{"compound": "fluorinated ZnO(101̄0) surface of wurtzite, 11.9 F per nm²", "system": "surface Zn atom (bonded to 2 F and O, and to Cl of the adsorbate; 1.2 Å below the adsorbate-free surface's top heavy atom) beside reacted ZrCl4 (split into Cl3F2Zr (with F2 from the slab, on O and Zn) and Cl (on Zn)), surface coverage 0.75 nm⁻²", "method": "r2SCAN+rVV10", "remark": "the surface is metastable, as it has a lower form; other products may be lower", "length of the shortest zinc–fluorine bond [Å]": 1.93, "d_max(Zn–F) [Å]": 2.09, "r(Zn-O) [Å]": 2.03, "bond length between surface Zn and adsorbate Cl [Å]": 2.30}